Simulation summary

At the transition-state theory on optB88-vdW//r2SCAN+rVV10 level, the reaction C4H9O2* + H2 → C4H10O2 + H* at a full inhibitor layer of butanal (bound by butanal + H* → C4H9O*; 3.0 per nm²) on hydroxylated monoclinic ZrO<sub>2</sub>(-111) facet bearing 4.5 bridging OH groups per square nanometer (in-plane cell area 1.33 nm², pressure of the gas 10 Pa) (remark: r2SCAN+rVV10 missed its lab check on layers' densities and losses; the reference surface relaxed to a lower form) shows a log10 of the site-normalised net rate (s⁻¹) at 150 °C, parallel reactions not considered of -25.3, a log10 of the site-normalised net rate (s⁻¹) at 250 °C, parallel reactions not considered of -18.9, a log10 of the site-normalised net rate (s⁻¹) at 350 °C, parallel reactions not considered of -14.6 and a log10 of the site-normalised net rate (s⁻¹) at 450 °C, parallel reactions not considered of -11.4.